Computed values

compound & symmetry & system & expt. & method & work function φ [eV] \\
\hline
Sc$_2$ZrN$_3$ (10$\bar{1}$2) surface & P$\bar{3}$m1 & - & - & r2SCAN meta-GGA & 2.1 \\
GdMg2Co & Cmcm & (010) surface & - & r2SCAN meta-GGA & 3.0 \\
TiAsTe (011) surface & Immm & - & - & r²SCAN+rVV10 & 5.0 \\
SrCo$_2$Al$_9$ (20$\bar{2}$1) surface & P6/mmm & NSP calculation & - & r2SCAN meta-GGA & 4.2 \\
PtSbTe (100) surface & P2$_1$3 & - & - & r²SCAN+rVV10 & 4.7 \\
Mg$_3$Rh$_4$As (114) surface & I4/mmm & - & - & r2SCAN meta-GGA & 4.2 \\
thorium digermanide (ThGe$_2$) & Cmmm & (130) face & - & r2SCAN meta-GGA & 3.9 \\
CrB-type HfPt (010) surface & - & - & - & r2SCAN meta-GGA & 4.1 \\
elemental chromium (Cr) & Im$\bar{3}$m & (211) face & Cr (Im-3m): work function 4.6 eV (clean surface) & r2SCAN meta-GGA & 4.0 \\
Ti$_8$Si (31$\bar{1}$) surface & C2/m & - & - & DFT (PBEsol) & 3.5 \\
Sc$_2$OsRh (331) surface & Fm$\bar{3}$m & - & - & r2SCAN meta-GGA & 3.9 \\
Y$_2$InSn$_3$ (151) surface & Cmmm & - & - & r2SCAN meta-GGA & 3.7 \\
LiCu (111) surface & Fd$\bar{3}$m & - & - & r2SCAN meta-GGA & 2.6 \\
Mg$_2$Rh$_3$Si (131) surface & Cmmm & - & - & r2SCAN meta-GGA & 4.3 \\
TiCrAs$_2$ (01$\bar{1}$1) surface & P$\bar{3}$m1 & - & - & r2SCAN meta-GGA & 4.1 \\
SnIr2O6 & P-31m & (11-22) surface & - & r²SCAN+rVV10 & 5.5 \\